First-principles data

compound  symmetry  case  method  computed lowest direct bandgap [eV]  E_strained − E_unstrained [meV per atom]  mean in-plane stress σ∥ (positive = tensile) [GPa]
Ba5SnS6  C2/m  +3% biaxial strain in the (100) plane  HSE  2.945  12.85  2.054